cubic Ni7Si (Fm-3m), ion: Ni, by: vacancy, directions: 1
functional: a learned potential (on structures that it relaxed and DFT didn't)
Ni vacancy migration barrier along the lowest-energy path (machine-learning potential): 0.96 eV